With PBE0-D3(BJ)//ωB97X-D3(BJ), we obtain for the gas-phase dissociative ionization e⁻ + Zn(OH)(Me-amd) → Zn(OH) + Me-amd⁺ (rearranged) + 2 e⁻ (Me-amd: N,N'-dimethylacetamidinato) (remark: not checked against measurements) a thermochemical threshold energy at 0 K of 11.70 eV. With vdW-DF2, we obtain for atomic N adsorbed on bare TiN(111), ending in Ti (surface coverage 1.08 /nm²) a shortest bond from adsorbate N to surface Ti of 1.96 Å.